First-principles data

| compound | symmetry | system | theory | remark | most positive thermodynamically stable charge state [e] | lowest value of q among the stable charge states [e] |
|---|---|---|---|---|---|---|
| monoclinic GaAl7N8 | Cm | Gd dopant on a Ga site (GdGa), chemically ordered alloy | r²SCAN with HSE06 band edges | - | 1 | 0.00 |
| Mg3CdTe4 | P-43m | Nb on Cd's site, an ordered alloy | DD-RSH-CAM | a charge may not be stable | 2 | -1 |